[r2SCAN+rVV10] amorphous WO3 with 4.1 OH per nm² (a model of tungsten's native oxide), MoO2Cl2 adsorbed on a full inhibitor layer of trimethoxy(propyl)silane (bound by Si(nPr)(OMe)3 + H* → SiC5H13O2* + CH4O; 2.0 per nm²), 1.46 nm² cell (remark: one patch of a glass that a learned potential made): minimum Mo(molecule)–O(inhibitor) distance = 2.29 angstrom, precursor Mo height above the top non-hydrogen atom of the undisturbed layer = -0.5 angstrom, total Bader charge of the adsorbed molecule = -0.10 e
[r2SCAN+rVV10] pristine Pt(111), MoO2Cl2 adsorbed on a full inhibitor layer of butanal (bound by butanal → C4H7O* + ½ H2; 5.4 per nm²), less one molecule per cell,, slab cell with a surface area of 1.67 nm² (remark: it binds more strongly between the inhibitors; the reference layer relaxed to a lower form): minimum Mo(molecule)–O(inhibitor) distance = 2.16 angstrom, precursor Mo height above the top non-hydrogen atom of the undisturbed layer = -1.0 angstrom, total Bader charge of the adsorbed molecule = -0.15 e